## tetragonal Al2CS (P-4m2, No. 115), point defect Fe_Al
r²SCAN with HSE06 band edges results
ZPL energy for hole capture by the 0 charge state: 0.79 eV
Franck-Condon shift d_FC for capture of a hole by a center of charge 0: 0.28 eV
mean phonon energy E_ph for capture of a hole by the 0 charge state: 56 meV
lower limit on the Huang–Rhys factor for hole capture by a center of charge 0: 4.9
classical barrier height E_b for nonradiative h⁺ capture at q = 0: 0.24 eV
emission peak energy for radiative hole capture in charge state 0: 0.52 eV

## 2H-molybdenum disulfide (P63/mmc, No. 194), nearest-neighbor C_S–W_Mo pair
HSE06 results
pair binding energy (C_S^0 + W_Mo^0 ⇌ (C_S–W_Mo)^0, > 0 is attractive): 0.01 eV
pair binding energy (C_S^-1 + W_Mo^0 ⇌ (C_S–W_Mo)^-1, > 0 is attractive): 0.00 eV

## PbHfI6 (C2/m)
HSE06 results
calculated monolayer bandgap E_g: 2.90 eV

## BaCu4S3 (Cmcm), (100) surface, ending in BaCu4S3 over BaCu4S3
r²SCAN results
E_surf: 0.53 J m⁻²

## C-type yttrium oxide, nearest-neighbor Ge_Y–Zr_Y pair
HSE06 results
remark: some electrons of Ge_Y(-2) may be the host's own
pair binding energy (Ge_Y^-2 + Zr_Y^0 ⇌ (Ge_Y–Zr_Y)^-2, > 0 is attractive): 0.98 eV

## tetragonal ordered Sn0.25Ge0.5Si0.25 (001) surface (I-42d, No. 122), outermost layer half a plane of Ge, subsurface SnSi, from the bulk band edges
HSE06 results
electron affinity: 3.72 eV

## cubic ordered Mg0.25Zn0.75S (P-43m, No. 215), point defect S_i, at the allowed chemical potentials that minimize its formation energy
r²SCAN with HSE06 band edges results
formation energy for E_F in the middle of the band gap: 1.93 eV

## melilite-type Y2Be2GeO7 (101) surface, outermost layer BeO (out of BeO2), subsurface O (out of BeO2) and YO
r²SCAN results
E_surf: 1.78 J m⁻²